Crystal, Space group, Theory, Result
Bi₃Sb, #25, r2SCAN+rVV10, mean Bader charge (Bi) 0.08 e; mean Bader charge (Sb) -0.23 e
Sc4RhAu3, Pmmm, r²SCAN, mean Bader charge (Sc) 1.64 e; mean Bader charge (Rh) -1.67 e; mean Bader charge (Au) -1.63 e
Ir₃AcGe₂, #191, r²SCAN, mean Bader charge (Ac) 1.82 e; mean Bader charge (Ir) -0.84 e; mean Bader charge (Ge) 0.35 e
CrTiGeO6, P42nm, r2SCAN+U, mean Bader charge (Cr) 2.12 e; mean Bader charge (Ti) 2.43 e; mean Bader charge (Ge) 2.57 e; mean Bader charge (O) -1.19 e
AuNi₂Y₆, #71, r²SCAN, mean Bader charge (Y) 1.12 e; mean Bader charge (Ni) -1.97 e; mean Bader charge (Au) -2.76 e
Ta6MnIn, Pm-3, r²SCAN, mean Bader charge (Ta) 0.20 e; mean Bader charge (Mn) -0.36 e; mean Bader charge (In) -0.82 e
urusovite CuAlO₅As, -, r²SCAN, mean Bader charge (Cu) 1.27 e; mean Bader charge (Al) 2.58 e; mean Bader charge (As) 2.89 e; mean Bader charge (O) -1.35 e
C₁₇H₁₅NO₃, #2, r2SCAN+rVV10, mean Bader charge (C) 0.13 e; mean Bader charge (H) 0.11 e; mean Bader charge (O) -1.05 e; mean Bader charge (N) -0.71 e
Eu₃B₂O₆, #15, r²SCAN, mean Bader charge (Eu) 1.59 e; mean Bader charge (B) 2.40 e; mean Bader charge (O) -1.60 e
AuLaSi₂, #63, r²SCAN, mean Bader charge (La) 1.54 e; mean Bader charge (Au) -1.38 e; mean Bader charge (Si) -0.08 e
Fe₂VP₃O₁₂, #15, r2SCAN+U, mean Bader charge (Fe) 2.04 e; mean Bader charge (V) 2.08 e; mean Bader charge (P) 3.90 e; mean Bader charge (O) -1.49 e
Sn₂AgBaS₆, #15, r2SCAN+rVV10, mean Bader charge (Ag) 0.56 e; mean Bader charge (Ba) 1.56 e; mean Bader charge (Sn) 1.63 e; mean Bader charge (S) -0.90 e
Sn₂Ir₂La₇, #44, r²SCAN, mean Bader charge (La) 1.15 e; mean Bader charge (Ir) -2.14 e; mean Bader charge (Sn) -1.89 e
W₈Ta, #139, r²SCAN, mean Bader charge (Ta) 0.80 e; mean Bader charge (W) -0.10 e
LaRh5SnP2, P4/mmm, r²SCAN, mean Bader charge (La) 1.61 e; mean Bader charge (Rh) -0.44 e; mean Bader charge (Sn) 0.77 e; mean Bader charge (P) -0.08 e
Sn₅Ni₄Mg, #12, r²SCAN, mean Bader charge (Mg) 1.59 e; mean Bader charge (Ni) -0.55 e; mean Bader charge (Sn) 0.12 e
TmBi, Fm-3m, r2SCAN+rVV10, mean Bader charge (Tm) 1.64 e; mean Bader charge (Bi) -1.64 e
ErNa₃Cl₆, #14, r2SCAN+rVV10, mean Bader charge (Na) 0.89 e; mean Bader charge (Er) 2.13 e; mean Bader charge (Cl) -0.80 e
CrMn₂Tl₂S₆, #12, r²SCAN, mean Bader charge (Tl) 0.63 e; mean Bader charge (Mn) 1.36 e; mean Bader charge (Cr) 1.41 e; mean Bader charge (S) -0.90 e
Ag₂SiS₃, #15, r²SCAN, mean Bader charge (Ag) 0.45 e; mean Bader charge (Si) 2.58 e; mean Bader charge (S) -1.16 e
SnSc₂FeO₆, #1, r2SCAN+U, mean Bader charge (Fe) 1.48 e; mean Bader charge (Sc) 2.11 e; mean Bader charge (Sn) 2.52 e; mean Bader charge (O) -1.37 e
Sc4Pt3Cu, Pm, r²SCAN, mean Bader charge (Sc) 1.62 e; mean Bader charge (Pt) -1.85 e; mean Bader charge (Cu) -0.92 e
NiSmGe, #62, r²SCAN, mean Bader charge (Sm) 1.49 e; mean Bader charge (Ni) -0.59 e; mean Bader charge (Ge) -0.89 e
Au₃Ca₅, #140, r²SCAN, mean Bader charge (Ca) 1.30 e; mean Bader charge (Au) -2.12 e